DFT results

Crystal & Space group & Functional & Remark & E_form [eV atom⁻¹] & experiment \\
\hline
potassium lithium bromide KLiBr3 & R-3c & PBE+D4 & - & -1.43 & - \\
hafnium tin selenide Hf3SnSe8 & C2/m & DFT (PBE) & doubtful: it includes the strain energy of another functional's geometry & -0.90 & - \\
mercury(II) sulfide & P63/mmc & DFT (LDA) & - & -0.27 & HgS (P3121): formation enthalpy = -58.2 kJ/mol (298 K, red form) \\
lanthanum palladium arsenide La3Pd3As4 & I-43d & DFT (PBEsol) & - & -1.02 & - \\